{"compound": "LuAlSi", "space_group": "Cmcm, no. 63", "method": "r2SCAN+SOC + Boltzmann transport", "remark": "the same calculation in r2SCAN missed its lab check", "phonon-limited resistivity at 673 K (along a) [μΩ cm]": 26.1, "phonon-limited resistivity at 673 K (along b) [μΩ cm]": 64.6, "phonon-limited resistivity at 673 K (along c) [μΩ cm]": 33.5, "phonon-limited resistivity at 673 K (averaged over directions) [μΩ cm]": 35.9}